{"formula": "Sc6Sn2ON", "sg": "Fm-3m", "xc": "DFT (r2SCAN)", "interband part of Im ε(ω) at a photon energy of 0.5 eV": 14, "interband part of Im ε(ω) at a photon energy of 0.75 eV": 24, "interband part of Im ε(ω) at a photon energy of 1 eV": 28, "interband part of Im ε(ω) at a photon energy of 1.25 eV": 30, "interband part of Im ε(ω) at a photon energy of 1.5 eV": 20, "interband part of Im ε(ω) at a photon energy of 2 eV": 5.4}